Q: What does r²SCAN give for Au₆Zn₂Al intermetallic [C2/m]?
A: The reflectivity (450 nm) is 62 %, the reflectivity (550 nm) is 69 %, the reflectivity (633 nm) is 72 % and the reflectivity (650 nm) is 72 %.